Computed values

Co on La's site in hexagonal La2O3 in P-3m1 (charge +3, spin 5/2, about Cs symmetry, nucleus: Co with 4 O at 1.79 to 1.83 Å, part of the defect and with the most spin) was studied in HSE06 (remark: transition-metal guests' couplings missed their lab check; a lower, rearranged state exists; the orbital term is left out, and may be large), where its isotropic hyperfine coupling constant of ⁵⁹Co equals -151 MHz and its ⁵⁹Co anisotropic HFCC T (A_∥ = a_iso + 2T) equals -1.92 MHz.